| crystal | system | method | remark | shortest bond length between an Zn atom of the adsorbate and an Si atom of the surface [angstrom] | shortest bond length between an Zn atom of the adsorbate and an Ni atom of the surface [angstrom] | shortest bond length between an C atom of the adsorbate and an Ni atom of the surface [angstrom] | largest change in Zn-C bond length on adsorption [angstrom] |
|---|---|---|---|---|---|---|---|
| ZnMe2 adsorbed on bare NiSi(010), in the setting Pnma, whose b is the shortest axis | coverage 0.89 per nm², intact | r²SCAN+rVV10 | the thin slab distorts; the surface is metastable, as it has a lower form; at best metastable, as a reacted form is lower in r2SCAN+rVV10 | 2.44 | 2.51 | 2.23 | 0.163 |